Compound  Symmetry  Functional  Remark  E_form [eV per atom]
Ga2B4N3P3  P3m1, #156  HSE06  -  -0.22
LuMn2Sn2  I4/mmm, #139  PBEsol  not the ground state  -0.07